DFT results

compound & symmetry & case & theory & N(E) within ~0.4 eV of E$_F$ [states/eV per atom] \\
\hline
La$_3$AgAl$_3$Ge$_2$ & P31m & neutral vacant Ge site, 27-atom cell & r²SCAN+D3(BJ)-ATM+SOC & 0.478 \\